Simulation summary

OFR2 predicts that Ir-site Pt in intermetallic V2MoIr (Fm-3m, cubic) (1 in 8) (remark: doubtful: it includes the strain energy of another functional's geometry) has a ΔE_sub of 0.40 eV.
MACE-MPA-0 (machine-learned potential) gives In-site Cd in intermetallic MgIn2Bi (P4/mmm, tetragonal) (1 in 16) (remark: doubtful: it relaxed to a cell whose proportions differ from the given one's by over 8%) a ΔE_sub of 0.02 eV.
OFR2 predicts that O-site C in scandium tin oxide (Sc3SnO) (Pm-3m, cubic) (1 in 8) (remark: doubtful: it includes the strain energy of another functional's geometry) has a ΔE_sub of 3.25 eV.
r2SCAN predicts that Ga-site Rh in TlSe-type InGaTe2 (I4/mcm, tetragonal) (1 in 8) has a ΔE_sub of 1.64 eV.
r²SCAN-L predicts that As substituting for Si in Co3Si (P63/mmc) (1 in 6) (remark: doubtful: the cells may be in different spin or electronic states, so their differences needn't come from the stated change) has a ΔE_sub of 1.22 eV.
vdW-DF-cx gives Sr-site Hf in intermetallic SrPdZnGa (R3m, rhombohedral) (1 in 8) (remark: doubtful: it includes the strain energy of another functional's geometry) a ΔE_sub of 1.58 eV.
r2SCAN gives S substituting for Te (site 1 of 3) in HgZn4Te5 (I-4m2) (1 in 25) a ΔE_sub of -0.45 eV.
rVV10 predicts that Se-site As (site 3 of 5) in Hf2Sn2S3Se5 (P3m1, trigonal) (1 in 15) has a ΔE_sub of 1.94 eV.
PBEsol predicts that N-site P in hafnium gold nitride (Hf3AuN) (R-3m, rhombohedral) (1 in 7) has a ΔE_sub of 4.03 eV.
SevenNet-0 (machine-learned potential) gives S-site N (site 1 of 3) in cadmium zinc sulfide (Cd5ZnS6) (P31m, trigonal) (1 in 18) a ΔE_sub of 3.13 eV.
PBEsol gives N-site B (site 1 of 3) in Nb3WCN3 (P3m1, trigonal) (1 in 12) a ΔE_sub of 3.23 eV.
rVV10 gives O substituting for S in Ni5GeS2 (I4/mmm) (1 in 8) a ΔE_sub of 0.30 eV.